DFT results

| Crystal | Case | Theory | Remark | Minimum Ru–Al bond length [Å] | Longest Ru–Al bond [Å] | Minimum Ru–Ru bond length [Å] | Longest Ru-Ru bond distance [Å] | Surface–adsorbate Ru–Ga bond length [Å] |
|---|---|---|---|---|---|---|---|---|
| bare RuAl(110) surface | surface Ru atom (bonded to 6 Al and 4 Ru, and to Ga of the adsorbate; level with the adsorbate-free surface's top heavy atom; one of 2 alike) beside reacted GaEt3 (split into C2H5Ga (on Al and Ru) and 2 × C2H5 (on Ru)), coverage 1.00 × 10¹⁴ cm⁻² | r2SCAN+rVV10 | other products may be lower | 2.56 | 2.62 | 2.84 | 3.21 | 2.46 |